DFT results

InGa4As2Sb3 in Imm2 (+2% biaxial strain in the (001) plane) was studied in PBEsol, where its energy relative to the unstrained cell equals 5.496 meV/atom and its mean in-plane stress, positive in tension equals 1.564 GPa.

Within PBEsol, Hf3Ru2Ni in P4/mmm, no. 123 is found to have a bulk modulus of 193 GPa.

Ag2HfP2 in P-3m1, no. 164 was studied in HSE06, where its elastic constant C44 equals 69.80 GPa, its Poisson's ratio (Hill average) equals 0.285, its longitudinal speed of sound in a polycrystal equals 4.638 km/s, its transverse speed of sound in a polycrystal equals 2.544 km/s and its elastic Debye temperature equals 319.7 K.

Within PBEsol, SrMgSi in Pnma, no. 62 is found to have a calculated band gap of 0.0 eV.

Y2ScInN4 in Pmmm, no. 47 was studied in HSE06, where its energy of formation equals -1.3 eV/atom.

MnGa4 in Pnnm, no. 58 was studied in r²SCAN (remark: not the ground state; doubtful: it relaxed to a cell whose proportions differ from the given one's by over 8%), where its net moment equals 0.7 μB/atom.

Within r²SCAN, Sr2N2H in C2/c, no. 15 is found to have a mean distance from Sr to its 7 nearest neighbours of 2.612 Å.

Within HSEsol, ZrAl7 in Fm-3m, no. 225 (remark: without LO-TO splitting) is found to have a top optical phonon of 353 cm-1.

Within vdW-DF2, SrZrN2 in R-3m, no. 166 (+3.6% (0001) biaxial strain, out-of-plane dimension fixed) is found to have an energy relative to the unstrained cell of 41.23 meV/atom and a mean in-plane stress, positive in tension of 10.91 GPa.

Within r²SCAN, LaYIn2S6 in Pmn21 is found to have a volume of 23 Å³/atom.

Within PBEsol, ZrNbSb in I4/mmm, no. 139 is found to have a lowest optical phonon at the zone centre (negative if imaginary) of 88.78 cm⁻¹.

Sr3MgO4 in Cmmm, no. 65 was studied in r²SCAN, where its highest zone-centre vibration of the computed cell equals 506.3 cm⁻¹.

Nb2IrZn in P4/mmm was studied in r²SCAN, where its energy of formation equals -0.3 eV/atom.

Within DD-r2SCANH, MgZn5Se6 in P3m1 is found to have a calculated smallest direct gap of 3.023 eV.

Within r2SCAN+rVV10, Ba4SiGeTe4Se4 in Pm, no. 6 is found to have an energy of formation of -1.4 eV/atom.

Within SevenNet-0 (machine-learned potential), Ba3PbSn2O9 in P-3m1 is found to have a shear modulus (Hill average) of 71.62 GPa, a Young's modulus (Hill average) of 179.5 GPa, an elastic constant C11 of 215.4 GPa, an elastic constant C12 of 73.05 GPa, an elastic constant C13 of 75.34 GPa and an elastic constant C33 of 211.8 GPa.